AgInSe2 in R-3m, uniaxial strain ε = +1.6% along [1-100] by LDA => density of states within about 0.2 eV of the Fermi level 0.374 states/eV per atom, mean Fermi velocity 4.897 10⁵ m/s
ZrWAl6 in C2/m, (001)-plane biaxial strain: +2% by PBEsol => density of states within about 0.2 eV of the Fermi level 0.379 states/eV per atom, energy relative to the unstrained cell 9.611 meV/atom, mean in-plane stress, positive in tension 4.530 GPa